LaTaP$_{2}$Cl$_{2}$ (R-3m), under 6 GPa by DFT-PBE => mean atomic volume 21.1 Å^3/atom
TiCo$_{6}$Ge$_{6}$ (P6/mmm), (0001) plane strained biaxially by -1.5% by DFT-PBEsol => mean atomic volume 12.3 Å^3/atom
A-type La$_{2}$O$_{3}$, +3% axial strain along [11-20] at fixed cross-section by GW (G0W0@PBE) => theoretical band gap 5.01 eV; vs expt.: unstrained La2O3 (P-3m1): band gap 6.0 eV
InAlPAs (R3m), -2% biaxial strain in the (0001) plane by PET-OMAD-S+D3(BJ) (machine-learned potential) (remark: without LO-TO splitting) => maximum zone-center phonon frequency (no LO-TO splitting) 417 cm⁻¹
GaAlO$_{3}$ (Pm-3m) by WC => mean atomic volume 9.6 Å^3/atom
Sn$_{2}$AlTaO$_{6}$ (P4/mmm) by DFT-PBEsol => hole effective mass (harmonic mean over directions) 0.348 m₀
Pt$_{3}$Pd$_{3}$GeSi$_{2}$ (Amm2), (001) plane strained biaxially by +2.4% by rSCAN => mean atomic volume 14.8 Å^3/atom
Al$_{3}$PAsSb (P3m1), -2% uniaxial strain parallel to [11-20] by DFT-PBE => strain energy 3.147 meV/atom, applied uniaxial stress (σ > 0 for tension) -2.037 GPa